DFT results

formula	system	functional	remark	transition level above valence band of amorphous InGa3Zn2O8 (+1/0) [eV]	transition level below conduction band of amorphous InGa3Zn2O8 (+1/0) [eV]	transition level above valence band of amorphous Al2O3 (+1/0) [eV]	transition level below conduction band of amorphous Al2O3 (+1/0) [eV]
O-vacancy defect near the interface of an amorphous Al2O3 film on amorphous InGa3Zn2O8	at a depth of 3.0 Å in amorphous Al2O3 from interface 1, 3-fold coordinated by Al	HSE06	one site in one model; a metastable level; this method missed its lab check	2.69	0.17	2.38	3.06